compound  symmetry  method  remark  result
Pnma SrY2O4(001) on Cmc21 BaMgF4(010)  -  r²SCAN+rVV10  -  work of separation 0.914 J/m2; minimum interfacial distance 2.00 angstrom; interface dipole (ID) 0.100 eV
Fm-3m TiN(100) on Pm-3m RbHgF3(100)  -  r²SCAN+rVV10 with HSE06 band edges  this method failed a lab check: a barrier's change between two metals on one substrate  Schottky barrier to the conduction band 0.300 eV; Schottky barrier to the valence band 1.92 eV
junction between In0.375Ga0.625Sb and InAs0.625Sb0.375 on InAs0.625Sb0.375(001)  -  HSE06 with spin–orbit coupling  a layer has next to no gap  barrier height for electrons going from In0.375Ga0.625Sb to InAs0.625Sb0.375 -0.533 eV; barrier height for holes going from In0.375Ga0.625Sb to InAs0.625Sb0.375 0.277 eV; computed band gap Eg of In0.375Ga0.625Sb 0.261 eV; computed band gap Eg of InAs0.625Sb0.375 0.00490 eV
cubic Si(111)/orthorhombic Ca3VN3(010) heterostructure  -  r²SCAN+rVV10 with HSE06 band edges  -  barrier height for holes going from Si to Ca3VN3 0.665 eV; barrier height for electrons going from Ca3VN3 to Si -0.127 eV
Mo3Ge on Si(111)  -  r2SCAN  -  interfacial energy γ 0.823 J/m2
Zr6ZnTl  P4/mmm, #123  r2SCAN  -  adhesion work on the Mg(0001) surface (r2SCAN meta-GGA) 2.10 J/m2; specific interfacial energy in contact with magnesium (0001) using the r2SCAN functional 0.15 J/m2; wetting ratio Wad/2γ with Mg(0001) (r²SCAN) 1.721
film of tetragonal Ti5Se4(110) on tetragonal AlInAs2(100) [zincblende (110)]  -  r²SCAN+rVV10  -  minimum interfacial distance 2.60 angstrom; interface dipole (ID) -0.956 eV
film of monoclinic SrGeO3(10-1) on orthorhombic Ag3PS4(010)  -  r²SCAN+rVV10  -  work of separation 0.582 J/m2; minimum interfacial distance 2.42 angstrom; interface dipole (ID) -0.191 eV
film of rock-salt KI(110) on cubic BaSnO3(110)  -  r²SCAN+rVV10  -  work of separation 0.669 J/m2; minimum interfacial distance 2.65 angstrom; interface dipole (ID) -0.135 eV
cubic Cs2PbCl6(111)/hexagonal InN(0001)A heterostructure  -  r²SCAN+rVV10 with HSE06 band edges  -  barrier height for holes going from Cs2PbCl6 to InN -1.52 eV; barrier height for electrons going from InN to Cs2PbCl6 0.215 eV
bilayer TiTeS  -  r²SCAN+rVV10  this method failed a lab check: work of separation  work of separation 0.314 J/m2
Cmcm NiB(010) on I4/m Ta4N5(100), fit 2  -  r²SCAN+rVV10  -  work of separation 2.30 J/m2; minimum interfacial distance 1.94 angstrom; contact potential difference V_CPD 1.62 eV
film of cubic GeTe(111) on rhombohedral Al2O3(0001)  -  r²SCAN+rVV10  -  work of separation 0.653 J/m2; minimum interfacial distance 2.02 angstrom; interface dipole (ID) 0.369 eV
AlAu/amorphous HfO2 interface  -  r2SCAN  a learned potential made the glass  vacuum work function of the separated metal slab 4.35 eV; unrelaxed Wad 1.90 J/m2
Sr3Pd/amorphous HfO2 interface  -  r2SCAN  a learned potential made the glass; this method failed a lab check: effective work function on HfO₂  eWF 3.27 eV
ZnIn2GeN4  I-42m, #121  r2SCAN  -  bulk modulus B0 158 GPa
film of cubic NaF(100) on cubic Si(110), lattice match 2  -  r²SCAN+rVV10  -  work of separation 0.393 J/m2; minimum interfacial distance 1.70 angstrom; interface dipole (ID) -1.98 eV
P6/mmm LaCu2(0001) on Ama2 Sr2GeSe4(100)  -  r²SCAN+rVV10  -  minimum interfacial distance 2.84 angstrom; interface dipole (ID) 0.130 eV
bilayer BiOI  -  r²SCAN+rVV10  this method failed a lab check: normal stiffness  normal stiffness per unit area 35.3 GPa/nm
PdSe2 monolayer in contact with NbS2  -  r²SCAN+rVV10  -  work per unit area to rigidly separate the interface 0.332 J/m2; sheet-to-surface distance 2.97 angstrom; WF of the contact 6.29 eV; sheet-induced vacuum level shift -0.746 eV
tetragonal GeO2(100)/trigonal BaZnO2(10-10) heterostructure, lattice match 2  -  r²SCAN+rVV10 with HSE06 band edges  -  barrier height for holes going from GeO2 to BaZnO2 -2.38 eV; barrier height for electrons going from BaZnO2 to GeO2 -2.61 eV
film of cubic Ge(110) on trigonal BaZnO2(10-12), lattice match 2  -  r²SCAN+rVV10  -  work of separation 1.59 J/m2; minimum interfacial distance 1.82 angstrom; interface dipole (ID) 2.15 eV
film of cubic ScPtSb(110) on tetragonal CuInS2(110)  -  r²SCAN+rVV10  -  work of separation 1.22 J/m2; minimum interfacial distance 2.53 angstrom; interface dipole (ID) -0.811 eV
film of fcc Al(100) on orthorhombic CaTi2O4(001)  -  r²SCAN+rVV10  -  work of separation 1.50 J/m2; minimum interfacial distance 1.80 angstrom; contact potential difference V_CPD 1.55 eV